DFT results

ordered InP₀.₁₂₅As₀.₇₅Sb₀.₁₂₅ (space group Fmm2, no. 42), neutral Sb on the As site (site 2 of 2), 32-atom supercell, referenced to the pure elements by PET-MAD-S 1.6 (machine-learned potential) => formation enthalpy 0.45 eV
Sr₂Au₃Bi (space group Fmmm, no. 69), neutral Bi vacancy, 36-atom supercell, referenced to the pure elements by BEEF-vdW (remark: doubtful: it includes the strain energy of another functional's geometry) => formation enthalpy 1.06 eV